| crystal | case | method | remark | reaction energy (each species adsorbed separately) [eV] |
|---|---|---|---|---|
| reaction RuO(dmpd)* → RuO* + dmpd* on Ru(10-11) | dmpd: 2,4-dimethylpentadienyl | optB88-vdW//rev-vdW-DF2 | this method puts whole depositions too far uphill | -0.13 |